Simulation summary

DFT-PBEsol run on Pb2SeO4F2 (C2/c) (remark: without LO-TO splitting) finished: maximum zone-center phonon frequency (no LO-TO splitting) = 835 cm-1
N12 run on Tl2Cu2HfS4 (C2/m), (010) surface, 3.7 Å film finished: E_vac − E_CBM = 4.01 eV
SG4 run on Ag5Al6 (C2/m), Ge-on-Al substitution (next to 2 Ag and 10 Al), substituted fraction x = 1/18 (remark: doubtful: it includes the strain energy of another functional's geometry) finished: substitution energy E_sub = 0.16 eV
DFT-PBEsol run on SrRuFeO6 (P312) (remark: doubtful) finished: net magnetization = 0.01 Bohr magnetons per atom
MACE-MPA-0 (machine-learned potential) run on Nb4V2C3(10-10) (P31m), 18.2 Å thick finished: surface energy σ = 2.77 J m-2
DFT (LDA) run on Ti2O3, film with its surfaces parallel to the (11-20) planes, ~8 Å thick, outermost O replaced by S finished: electronic density of states near the Fermi level (within about 0.2 eV) = 0.512 states/eV per atom
DFT-PBEsol run on GaAl7N4P4 (Cm), neutral P monovacancy (site 4 of 4), 48 atoms per supercell (remark: doubtful: the moment doesn't fit the electron count, so bands are partly filled on this k-mesh) finished: net magnetic moment of the simulation cell (spin only) = 0.756 Bohr magnetons, maximum spin magnetic moment on a single atom = 0.082 Bohr magnetons
rev-vdW-DF2 run on SbS (P-3m1), neutral Sb-on-S antisite (site 3 of 3), 36-atom cell, Sb-rich finished: formation enthalpy = 0.98 eV